Relaxed structures from a DFT study of B on Ga's site at the threading screw (c-type) dislocation in GaN (P63mc)

They can include metastable forms and reference structures, such as a clean host or a free molecule. Learned potentials proposed many of the starting structures, and made any amorphous part.

The defect in the dipole's cell (BGa335N336, charge +1, net moment 1 μB), relaxed in r2SCAN:
672
Lattice="17.5781 -19.2567 2.5678 20.6375 19.2567 -2.5087 0 0 10.3674" pbc="T T T"
N 15.375 13.306 -1.392
N 16.963 10.538 -1.337
N 23.31 10.566 -1.295
N 24.897 13.325 -1.287
N 20.136 10.554 -1.239
N 18.544 13.315 -1.192
N 21.72 13.325 -1.161
N 20.115 16.086 -0.958
N 23.293 16.092 -0.994
Ga 13.748 8.704 -0.914
Ga 26.514 8.726 -0.863
Ga 15.344 11.458 -0.799
Ga 15.343 5.953 -0.654
Ga 16.938 8.707 -0.68
Ga 23.319 8.735 -0.652
Ga 24.923 11.474 -0.723
Ga 24.888 6.006 -0.644
Ga 20.129 8.721 -0.59
Ga 18.533 11.463 -0.618
Ga 21.726 11.474 -0.593
Ga 16.933 14.213 -0.578
Ga 18.536 5.966 -0.502
Ga 21.719 5.981 -0.497
Ga 20.124 14.216 -0.464
Ga 23.32 14.221 -0.509
N 4.254 3.241 -0.254
Ga 16.954 3.213 -0.323
Ga 20.142 3.225 -0.269
Ga 23.322 3.247 -0.329
Ga 18.515 16.962 -0.259
Ga 21.702 16.966 -0.234
N 32.793 3.22 -0.075
Ga 12.201 0.469 0.014
Ga 15.385 0.465 -0.009
Ga 18.567 0.469 0.008
Ga 21.739 0.484 0.024
Ga 24.883 0.525 0.012
N 7.498 3.228 0.067
N 9.272 0.378 0.241
Ga 2.632 2.289 0.222
Ga 34.442 2.266 0.325
Ga 23.384 -2.257 0.392
Ga 5.825 2.287 0.357
Ga 31.18 2.293 0.444
N 28.253 -3.153 0.5
Ga 13.825 -2.29 0.475
N 29.5 3.338 0.532
N 9.052 5.953 0.507
N 31.216 5.969 0.485
Ga 26.573 -2.218 0.635
N 10.618 8.709 0.699
Ga 24.984 -5.004 0.789
N 8.95 -3.156 0.777
N 10.734 3.213 0.821
Ga 32.866 5.014 0.813
N 29.65 8.723 0.758
N 7.431 -5.936 0.925
Ga 12.242 -5.04 0.903
Ga 10.639 -2.266 0.927
Ga 9.046 2.387 0.882
Ga 7.392 5.036 0.876
N 12.219 5.947 0.976
N 28.039 5.984 0.978
N 13.79 8.701 1.042
Ga 10.647 -7.79 1.145
Ga 26.567 -7.775 1.084
N 26.479 8.735 1.092
Ga 28.151 -4.991 1.195
N 31.37 -3.157 1.153
Ga 8.984 7.785 1.152
N 15.387 11.446 1.154
N 24.898 11.496 1.232
N 5.816 -3.169 1.318
Ga 29.711 5.082 1.349
N 15.369 5.922 1.303
N 24.893 5.961 1.311
N 16.961 8.69 1.275
N 23.308 8.724 1.301
N 18.551 11.465 1.336
Ga 29.737 -7.784 1.449
Ga 9.064 -4.999 1.364
N 13.798 3.138 1.441
N 26.48 3.195 1.366
Ga 10.581 5.032 1.397
N 20.134 8.708 1.363
N 21.723 11.481 1.361
N 16.975 14.226 1.375
N 23.31 14.252 1.445
Ga 7.479 -7.782 1.508
N 34.516 -3.167 1.507
N 18.548 5.934 1.453
N 21.724 5.949 1.457
Ga 12.161 7.792 1.54
N 20.138 14.237 1.489
Ga 29.733 -2.202 1.556
N 16.97 3.165 1.635
N 23.332 3.186 1.629
Ga 28.105 7.816 1.586
Ga 13.754 10.541 1.649
Ga 31.325 -5.03 1.686
N 7.169 -0.377 1.675
N 28.271 0.387 1.72
N 20.152 3.18 1.687
Ga 26.519 10.569 1.732
N 18.55 16.994 1.695
N 21.717 17.002 1.72
Ga 5.876 -5.038 1.788
N 1.025 -0.409 1.839
N 4.168 -0.393 1.805
N 32.874 -0.372 1.827
Ga 15.344 7.786 1.843
Ga 15.367 13.262 1.839
Ga 7.397 -2.264 1.893
N 36.066 -0.409 1.89
N 15.409 0.394 1.947
Ga 28.098 2.319 1.88
Ga 13.751 5.031 1.872
Ga 26.519 5.077 1.869
Ga 24.921 7.819 1.873
Ga 16.947 10.53 1.894
Ga 23.329 10.563 1.936
Ga 24.926 13.318 1.941
N 12.244 0.295 1.97
N 18.586 0.418 1.965
N 21.775 0.428 1.981
N 24.98 0.427 1.976
Ga 18.54 7.793 2.003
Ga 21.731 7.808 2.013
Ga 20.136 10.549 1.992
Ga 18.542 13.288 2.037
Ga 32.903 -2.285 2.136
N 29.531 -0.266 2.059
Ga 12.227 2.228 2.056
Ga 16.947 5.043 2.102
Ga 23.327 5.064 2.105
Ga 21.731 13.303 2.069
N 18.614 -16.022 2.234
Ga 4.247 -2.283 2.188
N 2.623 2.351 2.178
Ga 20.139 5.053 2.173
Ga 23.321 16.056 2.233
N 15.396 -16.029 2.269
N 17.013 -2.339 2.277
N 20.208 -2.325 2.265
Ga 8.799 0.345 2.318
Ga 15.381 2.288 2.319
Ga 24.932 2.325 2.317
N 34.438 2.347 2.281
N 5.809 2.375 2.307
Ga 20.128 16.043 2.27
N 13.833 -2.363 2.427
N 23.414 -2.316 2.35
Ga 18.562 2.3 2.402
Ga 21.748 2.311 2.407
N 17 -13.291 2.484
N 20.214 -13.283 2.501
N 18.611 -5.072 2.483
N 21.812 -5.059 2.536
N 31.175 2.458 2.484
N 13.782 -13.297 2.628
N 18.606 -10.549 2.597
N 17.006 -7.817 2.624
N 20.212 -7.805 2.613
N 15.414 -5.085 2.579
N 26.649 -2.316 2.611
Ga 34.482 0.45 2.646
Ga 2.6 0.462 2.58
Ga 5.714 0.471 2.589
Ga 37.654 0.455 2.643
Ga 31.365 0.584 2.593
N 23.428 -13.287 2.69
N 15.396 -10.559 2.674
N 21.816 -10.542 2.68
N 25.013 -5.037 2.745
Ga 13.847 -0.464 2.748
Ga 17.004 -0.456 2.7
Ga 20.181 -0.445 2.708
Ga 23.369 -0.428 2.742
Ga 17.012 -16.973 2.775
N 13.805 -7.824 2.79
N 23.415 -7.793 2.756
Ga 26.573 -0.411 2.781
N 8.967 2.256 2.846
N 7.426 5.055 2.83
N 32.837 5.095 2.765
N 12.189 -10.549 2.905
N 25.017 -10.545 2.917
N 12.228 -5.095 2.855
N 10.68 -2.411 2.89
Ga 18.606 -14.221 3.044
N 26.603 -7.788 3.04
Ga 18.615 -3.204 2.977
Ga 21.802 -3.187 3.019
Ga 4.202 3.214 2.971
Ga 15.413 -14.231 3.095
Ga 21.793 -14.218 3.142
N 10.606 -7.779 3.102
Ga 15.443 -3.217 3.061
Ga 10.738 -0.529 3.088
Ga 32.854 3.203 3.119
N 9.031 7.769 3.111
Ga 17.013 -11.475 3.224
Ga 20.201 -11.464 3.232
Ga 17.025 -5.966 3.199
Ga 20.208 -5.952 3.181
N 28.203 -5.045 3.154
Ga 25.003 -3.157 3.198
Ga 15.427 -8.728 3.334
Ga 18.612 -8.715 3.25
Ga 21.798 -8.703 3.32
Ga 23.393 -5.936 3.313
N 9.011 -4.995 3.325
Ga 7.375 3.178 3.279
N 29.629 5.035 3.288
Ga 13.823 -11.481 3.376
Ga 23.384 -11.463 3.4
N 29.783 -7.792 3.406
Ga 13.85 -5.984 3.377
Ga 12.303 -3.247 3.354
N 10.627 4.973 3.359
Ga 24.975 -8.704 3.539
N 7.433 -7.759 3.466
N 29.928 -2.446 3.503
N 12.203 7.755 3.498
N 28.068 7.787 3.542
Ga 12.236 -8.717 3.568
Ga 26.56 -5.942 3.612
N 31.411 -5.078 3.635
N 13.788 10.531 3.605
Ga 10.651 -11.47 3.693
Ga 10.655 -5.944 3.726
N 5.847 -4.983 3.747
Ga 28.197 -3.219 3.725
Ga 8.978 5.93 3.731
Ga 31.291 5.933 3.717
N 26.488 10.56 3.687
N 27.956 2.258 3.817
N 13.795 4.987 3.83
N 26.474 5.045 3.823
N 15.375 7.765 3.799
N 24.895 7.803 3.825
N 16.963 10.536 3.847
N 15.375 13.303 3.792
Ga 9.062 -8.701 3.912
Ga 28.149 -8.708 3.872
N 7.432 -2.173 3.852
Ga 29.633 3.218 3.881
Ga 10.571 8.704 3.926
N 20.138 10.551 3.945
N 23.312 10.562 3.89
N 24.897 13.326 3.897
Ga 29.748 -5.963 4.038
Ga 9.077 -3.173 3.981
N 12.243 2.179 4.003
Ga 10.575 3.149 4.015
N 18.551 7.78 3.956
N 21.724 7.795 3.966
Ga 29.706 8.714 3.985
N 18.548 13.308 3.991
N 21.722 13.322 4.023
N 32.988 -2.268 4.083
N 4.258 -2.235 4.143
Ga 29.761 -0.653 4.137
N 16.966 5.012 4.057
N 20.139 5.027 4.126
N 23.307 5.041 4.056
Ga 7.477 -5.936 4.152
Ga 12.156 5.938 4.204
Ga 28.125 5.967 4.219
N 20.119 16.081 4.225
N 23.295 16.091 4.19
N 15.384 2.246 4.273
N 24.886 2.293 4.267
Ga 13.749 8.702 4.27
Ga 26.521 8.726 4.321
Ga 31.391 -3.296 4.398
N 18.56 2.265 4.356
N 21.732 2.278 4.361
Ga 15.344 11.455 4.385
Ga 5.894 -3.181 4.543
N 2.652 0.501 4.533
N 5.857 0.532 4.523
Ga 15.345 5.953 4.53
Ga 24.92 5.99 4.534
Ga 16.939 8.705 4.504
Ga 23.326 8.729 4.532
Ga 24.924 11.474 4.462
N 31.353 0.445 4.552
N 34.51 0.485 4.596
N 37.683 0.492 4.596
Ga 26.517 3.256 4.628
Ga 20.132 8.718 4.594
Ga 18.535 11.459 4.567
Ga 21.729 11.47 4.591
Ga 16.937 14.202 4.607
N 17.007 -16.915 4.731
Ga 34.527 -3.23 4.732
N 13.773 -0.51 4.704
N 16.977 -0.492 4.655
N 20.162 -0.48 4.662
N 23.325 -0.473 4.693
N 26.434 -0.459 4.738
Ga 13.749 3.204 4.663
Ga 18.539 5.965 4.682
Ga 21.73 5.98 4.686
Ga 20.127 14.212 4.719
Ga 23.32 14.22 4.675
N 18.601 -3.227 4.933
Ga 7.5 -0.415 4.914
N 4.258 3.242 4.929
Ga 16.955 3.214 4.861
Ga 20.143 3.226 4.916
Ga 23.324 3.248 4.861
Ga 18.518 16.954 4.925
Ga 21.704 16.964 4.95
N 18.605 -14.173 4.998
N 15.392 -3.236 5.018
N 21.809 -3.217 4.975
Ga 4.257 -0.452 5.039
Ga 32.914 -0.508 5.038
Ga 28.026 0.552 4.986
N 15.401 -14.177 5.051
N 21.804 -14.166 5.096
N 20.214 -5.962 5.135
Ga 1.06 -0.461 5.068
Ga 36.094 -0.473 5.119
N 10.461 -0.395 5.072
N 32.856 3.23 5.058
N 17.005 -11.443 5.178
N 20.21 -11.436 5.186
N 18.61 -8.703 5.204
N 17.005 -5.97 5.153
N 25.023 -3.205 5.159
Ga 12.202 0.469 5.198
Ga 15.385 0.466 5.175
Ga 18.568 0.47 5.192
Ga 21.741 0.485 5.207
Ga 24.888 0.518 5.192
N 13.8 -11.446 5.331
N 15.402 -8.709 5.289
N 21.818 -8.701 5.275
N 13.794 -5.972 5.334
N 23.424 -5.955 5.27
N 12.168 -3.214 5.317
N 7.5 3.229 5.25
N 23.414 -11.448 5.355
N 9.273 0.379 5.425
Ga 2.638 2.289 5.405
Ga 15.413 -16.059 5.491
Ga 18.601 -16.049 5.461
N 12.195 -8.714 5.526
N 25.017 -8.712 5.496
Ga 17.007 -2.288 5.505
Ga 20.195 -2.279 5.492
Ga 5.828 2.287 5.541
Ga 34.478 2.27 5.505
N 26.621 -5.95 5.571
Ga 23.383 -2.26 5.576
Ga 17.009 -13.305 5.713
Ga 20.193 -13.294 5.73
N 10.602 -11.476 5.653
N 10.589 -5.944 5.686
Ga 18.61 -5.037 5.712
N 28.245 -3.167 5.682
Ga 13.826 -2.289 5.658
Ga 31.355 2.198 5.711
N 31.203 5.926 5.689
N 9.053 5.953 5.691
Ga 18.606 -10.546 5.827
N 28.196 -8.724 5.83
Ga 20.204 -7.787 5.843
Ga 15.424 -5.046 5.809
Ga 21.798 -5.026 5.765
Ga 26.564 -2.232 5.819
N 29.631 3.179 5.81
Ga 13.826 -13.31 5.857
Ga 23.377 -13.3 5.916
Ga 15.42 -10.554 5.903
Ga 21.793 -10.54 5.909
N 9.018 -8.708 5.869
Ga 17.016 -7.796 5.855
N 10.619 8.709 5.883
N 29.659 8.717 5.94
Ga 13.83 -7.803 6.021
Ga 23.391 -7.781 5.985
N 29.788 -5.951 5.995
Ga 24.981 -5.01 5.974
N 8.95 -3.153 5.96
N 10.735 3.214 6.005
Ga 32.87 4.991 6
Ga 12.236 -10.558 6.14
Ga 24.978 -10.549 6.145
N 7.43 -5.932 6.109
Ga 12.244 -5.036 6.086
Ga 10.639 -2.265 6.111
Ga 9.048 2.388 6.066
Ga 7.393 5.037 6.06
N 12.22 5.947 6.16
N 28.108 5.93 6.189
N 13.791 8.701 6.226
Ga 10.65 -7.781 6.328
Ga 26.567 -7.778 6.267
N 31.367 -3.164 6.332
Ga 8.984 7.785 6.336
N 26.494 8.717 6.276
N 15.388 11.446 6.338
Ga 28.149 -4.999 6.379
N 24.903 11.49 6.417
Ga 9.064 -4.996 6.548
N 5.816 -3.168 6.502
N 15.371 5.922 6.487
N 24.911 5.951 6.486
N 16.962 8.69 6.459
N 20.137 8.707 6.547
N 23.315 8.719 6.485
N 18.551 11.466 6.52
N 21.725 11.479 6.544
Ga 29.737 -7.788 6.633
N 13.799 3.138 6.625
N 26.563 3.158 6.581
Ga 29.723 4.918 6.584
Ga 10.582 5.032 6.581
N 18.551 5.934 6.637
N 21.731 5.947 6.64
N 16.973 14.229 6.561
N 23.311 14.25 6.63
Ga 7.479 -7.777 6.693
N 34.527 -3.187 6.688
Ga 29.72 -2.21 6.727
Ga 12.162 7.792 6.724
N 20.137 14.238 6.673
N 16.973 3.165 6.819
N 23.347 3.185 6.816
Ga 28.125 7.787 6.755
Ga 13.754 10.541 6.833
Ga 31.323 -5.034 6.868
N 7.17 -0.376 6.859
N 20.158 3.179 6.872
Ga 26.525 10.558 6.913
N 18.544 16.996 6.879
N 21.714 17.001 6.904
Ga 5.876 -5.036 6.973
N 1.031 -0.412 7.023
N 4.17 -0.393 6.989
N 32.904 -0.431 7.001
N 28.256 0.441 6.966
Ga 26.532 5.047 7.036
Ga 15.345 7.786 7.027
Ga 15.366 13.263 7.023
Ga 7.397 -2.263 7.077
N 36.079 -0.419 7.076
N 15.409 0.394 7.131
N 18.587 0.418 7.148
Ga 28.301 2.386 7.114
Ga 13.752 5.031 7.056
Ga 24.93 7.809 7.053
Ga 16.948 10.531 7.077
Ga 23.331 10.56 7.119
Ga 24.928 13.314 7.124
N 29.528 -0.282 7.238
N 12.245 0.294 7.154
N 21.776 0.428 7.164
N 24.977 0.419 7.152
Ga 12.228 2.228 7.24
Ga 18.542 7.793 7.186
Ga 21.735 7.806 7.196
Ga 20.137 10.549 7.175
Ga 18.54 13.291 7.221
Ga 32.914 -2.316 7.32
Ga 16.949 5.043 7.286
Ga 23.338 5.062 7.287
Ga 21.731 13.303 7.252
N 15.421 -16.025 7.444
N 18.623 -16.02 7.415
Ga 4.247 -2.283 7.372
N 20.208 -2.325 7.449
N 2.632 2.351 7.362
Ga 20.143 5.052 7.355
Ga 23.319 16.056 7.417
N 17.013 -2.339 7.461
N 23.414 -2.314 7.535
Ga 8.801 0.346 7.503
Ga 15.383 2.288 7.503
Ga 24.966 2.32 7.468
N 34.505 2.338 7.46
N 5.812 2.376 7.491
Ga 20.124 16.045 7.454
N 13.833 -2.364 7.611
Ga 18.566 2.3 7.586
Ga 21.758 2.311 7.59
N 31.425 2.315 7.578
N 17.003 -13.289 7.668
N 20.216 -13.282 7.685
N 18.611 -5.072 7.667
N 21.812 -5.058 7.719
N 13.784 -13.298 7.816
N 18.607 -10.549 7.781
N 17.006 -7.817 7.808
N 20.212 -7.805 7.797
N 15.413 -5.087 7.763
N 26.651 -2.31 7.798
Ga 34.487 0.442 7.815
Ga 2.603 0.462 7.764
Ga 5.715 0.472 7.773
Ga 31.404 0.519 7.798
Ga 37.66 0.454 7.826
N 23.429 -13.287 7.874
N 15.396 -10.56 7.858
N 21.817 -10.542 7.864
N 23.415 -7.792 7.94
N 25.013 -5.035 7.93
Ga 13.847 -0.465 7.932
Ga 17.005 -0.456 7.884
Ga 20.182 -0.445 7.891
Ga 23.372 -0.426 7.924
Ga 26.583 -0.4 7.946
Ga 17.026 -16.973 7.958
N 13.803 -7.828 7.976
N 12.228 -5.096 8.039
N 8.969 2.257 8.03
N 7.426 5.056 8.014
N 32.822 5.055 7.961
N 12.184 -10.561 8.098
N 25.017 -10.545 8.101
N 10.68 -2.412 8.074
Ga 18.608 -14.22 8.228
N 26.603 -7.789 8.224
Ga 15.443 -3.218 8.246
Ga 18.615 -3.204 8.161
Ga 21.803 -3.187 8.202
Ga 4.206 3.214 8.156
Ga 15.417 -14.232 8.281
Ga 21.794 -14.217 8.326
N 10.607 -7.782 8.286
N 28.201 -5.048 8.338
Ga 10.739 -0.53 8.273
Ga 32.896 3.157 8.318
N 9.031 7.77 8.294
Ga 17.013 -11.474 8.408
Ga 20.202 -11.464 8.416
Ga 18.612 -8.714 8.434
Ga 17.025 -5.967 8.383
Ga 20.208 -5.951 8.364
Ga 25.004 -3.153 8.38
Ga 15.426 -8.73 8.519
Ga 21.798 -8.703 8.504
Ga 23.393 -5.934 8.497
N 9.012 -4.996 8.509
Ga 12.303 -3.248 8.538
Ga 7.377 3.179 8.463
N 10.627 4.973 8.543
Ga 13.822 -11.485 8.561
Ga 23.384 -11.463 8.584
N 29.784 -7.792 8.59
Ga 13.849 -5.987 8.562
Ga 24.975 -8.705 8.723
N 7.436 -7.764 8.65
N 29.921 -2.457 8.681
N 29.516 4.752 8.663
N 12.202 7.756 8.682
N 28.063 7.773 8.713
Ga 12.232 -8.727 8.755
Ga 26.558 -5.943 8.796
N 31.411 -5.076 8.819
N 13.788 10.533 8.789
Ga 10.641 -11.508 8.882
Ga 10.655 -5.947 8.91
N 5.848 -4.985 8.931
Ga 28.19 -3.222 8.907
Ga 31.231 5.828 8.916
Ga 8.978 5.931 8.915
N 26.488 10.556 8.868
N 7.431 -2.174 9.036
N 13.794 4.987 9.013
N 26.414 5.062 8.99
N 15.374 7.766 8.982
N 24.886 7.811 9.007
Ga 9.065 -8.709 9.097
Ga 28.149 -8.708 9.056
N 28.135 2.522 9.055
N 18.549 7.781 9.139
N 21.72 7.796 9.149
Ga 10.571 8.706 9.11
Ga 29.748 -5.963 9.222
Ga 9.076 -3.175 9.165
N 12.243 2.179 9.186
Ga 10.575 3.149 9.199
N 16.964 5.012 9.24
N 23.292 5.041 9.24
Ga 29.701 8.693 9.169
Ga 7.478 -5.939 9.335
N 32.976 -2.26 9.275
N 4.257 -2.235 9.327
Ga 29.733 -0.654 9.259
N 20.133 5.027 9.308
N 24.885 2.284 9.425
Ga 12.156 5.939 9.387
Ga 28.048 5.978 9.404
N 15.383 2.245 9.457
N 18.56 2.264 9.54
N 21.732 2.276 9.544
B 29.113 3.513 9.494
Ga 31.384 -3.294 9.585
Ga 5.893 -3.183 9.727
N 2.648 0.501 9.717
N 5.854 0.532 9.707
N 16.976 -0.493 9.839
N 20.162 -0.481 9.845
N 31.292 0.449 9.788
N 34.486 0.487 9.775
N 37.672 0.493 9.781
Ga 13.749 3.204 9.847
Ga 26.457 3.295 9.786
N 17.031 -16.918 9.914
Ga 34.518 -3.222 9.918
N 13.772 -0.511 9.888
N 23.326 -0.469 9.879
N 26.439 -0.415 9.906
N 18.601 -3.228 10.117
Ga 7.499 -0.416 10.097
Ga 28.041 0.584 10.122
N 15.401 -14.18 10.237
N 18.606 -14.172 10.183
N 15.39 -3.239 10.202
N 21.81 -3.216 10.159
Ga 4.254 -0.452 10.222
Ga 32.886 -0.485 10.231
N 21.805 -14.166 10.28
N 17.004 -5.972 10.337
N 20.215 -5.961 10.319
N 25.031 -3.192 10.342
Ga 1.053 -0.46 10.252
Ga 36.078 -0.468 10.299
N 10.461 -0.396 10.256
N 17.003 -11.442 10.362
N 20.21 -11.435 10.369
N 18.609 -8.703 10.388
N 13.791 -11.458 10.516
N 23.414 -11.447 10.539
N 15.399 -8.715 10.473
N 21.819 -8.699 10.459
N 13.79 -5.981 10.519
N 23.426 -5.951 10.454
N 12.167 -3.217 10.502
Ga 18.612 -16.049 10.646
Ga 15.44 -16.063 10.677
N 12.183 -8.739 10.712
N 25.018 -8.71 10.68
Ga 17.006 -2.289 10.689
Ga 20.195 -2.279 10.676
N 10.567 -11.555 10.841
N 26.623 -5.945 10.755
Ga 17.007 -13.304 10.896
Ga 20.194 -13.293 10.913
N 10.588 -5.951 10.87
Ga 18.609 -5.038 10.896
Ga 21.798 -5.025 10.948
Ga 13.811 -13.322 11.038
Ga 18.604 -10.546 11.011
N 28.197 -8.721 11.014
Ga 17.013 -7.799 11.038
Ga 20.203 -7.787 11.027
Ga 15.421 -5.05 10.993
Ga 23.377 -13.299 11.1
Ga 15.413 -10.56 11.087
Ga 21.793 -10.539 11.093
N 9.017 -8.725 11.054
Ga 13.821 -7.816 11.203
Ga 23.392 -7.778 11.168
N 29.789 -5.946 11.179
Ga 12.211 -10.595 11.317
Ga 24.978 -10.547 11.329
